DFT results

When HfZr3O8 (I-42m) is calculated with PBEsol, the enthalpy of mixing ΔH_mix from the P42/nmc end members HfO2 and ZrO2 is 0.315 meV/atom.
When hafnium zirconate (I41/a) is calculated with PBE (remark: doubtful: it includes the strain energy of another functional's geometry), the enthalpy of mixing ΔH_mix from the P42/nmc end members HfO2 and ZrO2 is 1.703 meV/atom.